* amorphous ternary oxide containing indium and zinc in a mole ratio of 5 to 1, O atom (bonded to 4 In; 2.41 Å from the defect) at interstitial H (charge -1; as H on metal; nearest metals In at 1.9 Å, In at 2.0 Å, In at 2.9 Å, Zn at 3.1 Å and Zn at 3.4 Å): DFT-r2SCAN (remark: such values missed their lab check; a learned potential made the glass; usually not the lowest form at this charge; the sign means little, as η is near 1) C_Q (e²qQ/h) of ¹⁷O 0.88 MHz, electric-field-gradient (EFG) asymmetry η 0.91
* amorphous In-Ga-Zn oxide (In:Ga:Zn = 1:4:1), Zn atom (bonded to 4 O; 3.46 Å from the defect) at an O vacancy (charge 0; the missing O was bonded to 3 Ga; nearest metals Ga at 1.5 Å, Ga at 1.6 Å, Ga at 2.6 Å, Ga at 3.5 Å and Zn at 3.5 Å): HSE06 on r²SCAN geometries (remark: such values missed their lab check; a learned potential made the glass) ⁶⁷Zn quadrupole coupling C_Q (eQV_zz/h) 38.4 MHz
* a-InGaZnO4 (6.9 OH/nm²), band of the symmetric Mo-O stretch of O bonded to Mo (one mode per cell) at the reacting site before the step O-H* + O-MoO2Cl* → (O)2MoO2* + HCl (earlier: MoO2Cl2 binds at O-H and loses Cl as HCl), 1.2 nm² per periodic cell: DFT-PBEsol (remark: such values missed their lab check in r2SCAN+rVV10; one small patch, and a learned potential made the glass) harmonic vibrational frequency 968 cm-1
* a-InGaZnO (In:Ga:Zn = 3:2:1), O atom (bonded to 2 In and 1 Ga at 1.85 to 2.17 Å), defect-free, melt-quenched sample 6: DFT-r2SCAN (remark: such values missed their lab check; a learned potential made the glass) C_Q (e²qQ/h) of ¹⁷O 5.03 MHz, electric-field-gradient (EFG) asymmetry η 0.55
* HfO2 in the tetragonal P42/nmc phase with 6.25% aluminum and 6.25% niobium substitution on the cation sublattice, coherent with the (001) plane of the polar phase at -2% biaxial strain, in its own most stable orientation, one SQS supercell (Hf28Al2Nb2O64): DFT (LDA) (remark: the same calculation in r2SCAN+rVV10 missed its lab check; the tetragonal cell is distorted, and is tetragonal only on average) ΔE vs. polar Pca21 film 26.3 meV per formula unit
* hydroxylated α-Al2O3 (0001) facet with bridge-bonded OH at a surface concentration of 15.3/nm², surface O atom (bonded to H and 2 Al, and to Al of the adsorbate; donating 2 H bonds to O; level with the adsorbate-free surface's top heavy atom; one of 3 alike) beside intact adsorbed Al2Cl6, coverage = 0.73/nm2: HSE06 ΔSCF on r²SCAN+rVV10 geometries (remark: its lab check passed, but had no case like this; partly dissociated, with a bond stretched by over 18%) O 1s core ionization energy (relative to the vacuum level of the surface with no adsorbate, calibrated using one experimental peak) 536.41 eV, O 1s relative binding energy (substrate line set to zero) 2.26 eV
* otherwise H-covered InN(0001), reaction GeH4(g) + NH2* → NH(GeH3)* + H2(g) (exchange with a surface group; the two bonds swap partners) at a surface In atom, H on three top atoms in four, a neighbouring In bears H, 1.30 nm² cell: transition-state theory on rev-vdW-DF2//r²SCAN+rVV10 (remark: not checked against measurements; a lower path may exist; the saddle may be that of another motion; the surface rearranged as it relaxed) log10 of the gas-surface reaction rate in s⁻¹ per free site at a reactant gas pressure of 1 Torr and 400 °C -0.3, log10 of the gas-surface reaction rate in s⁻¹ per free site at a reactant gas pressure of 1 Torr and 550 °C 0.5, log10 of the gas-surface reaction rate in s⁻¹ per free site at a reactant gas pressure of 1 Torr and 700 °C 1.1, log10(k/s⁻¹) from an intermediate at 400 °C 4.2, log10(k/s⁻¹) from an intermediate at 550 °C 5.9, log10(k/s⁻¹) from an intermediate at 700 °C 7.1
* bixbyite In2O3, complex formed by Si on the In site and Ge on the In site, charge +2, C1 symmetry, local vibrational mode: the 5th highest of 5 found about its light atoms, mostly of atoms other than the defect's Si: DFT-r2SCAN (remark: its lab check passed, but had no case like this) harmonic frequency 688 cm-1, wavenumber ν̃ in the harmonic approximation (Si-30 replacing Si-28 on the defect's Si site) 686 cm-1